Computed values

compound	symmetry	method	result
Rb7O2Cl3	I4/mmm	r2SCAN+rVV10	effective mass of electrons in the (001) plane 0.45 mₑ; electron effective mass m_e* along the c direction 0.52 mₑ
barium metatantalate	P4/mmm, no. 123	r2SCAN	effective mass of electrons in the (001) plane 0.31 mₑ; electron effective mass m_e* along the c direction 20 mₑ
MnH2I4	P-1	r2SCAN+U+rVV10	electron effective mass along a 0.63 mₑ; electron effective mass m_e* at 3° to [011] 43 mₑ
NiK4O4	P4_2/nmc, no. 137	r2SCAN+U	effective mass of electrons in the (001) plane 12 mₑ